Computed values

We ran r2SCAN+rVV10 with HSE06 band edges on a cubic ZnSe(110)/tetragonal HgCdTe<sub>2</sub>(100) [zincblende (110)] heterostructure and found that its valence offset (film less substrate) is -0.779 eV and its conduction offset (film less substrate) is 1.13 eV.

We ran r2SCAN+rVV10 with HSE06 band edges on hexagonal Ti(10-10) on top of hexagonal BeO(11-20) (remark: this method failed a lab check: a barrier's change between two metals on one substrate) and found that its electron barrier is 4.32 eV and its hole barrier is 5.28 eV.